{"compound": "body-centered cubic columbium", "system": "v_Nb-mediated Ge_Nb diffusion, path: the lowest for long-range travel", "method": "PBEsol", "remark": "this method makes the host too soft in shear; an unconfirmed saddle; this method missed its lab check", "slope of the migration barrier with tensile biaxial strain in the (110) plane (minimum over orientations) [meV/%]": -30, "slope of the migration barrier with tensile biaxial strain in the (110) plane (maximum over orientations) [meV/%]": 9, "slope of the migration barrier with tensile strain under uniaxial stress along [100] [meV/%]": -7}